First-principles data

ordered Ta0.5Nb0.5W3 (No. 123); DFT-HSE06; bulk modulus B_0: 297 GPa
Y2LaNi intermetallic (No. 99); PET-OMat-S (machine-learned potential); bulk modulus B_0: 43 GPa
MgTe (Fm-3m); PET-OMAD-S (machine-learned potential); bulk modulus B_0: 53 GPa
Zr3Ni2Ga intermetallic (No. 123); DFT-PBEsol; bulk modulus B_0: 135 GPa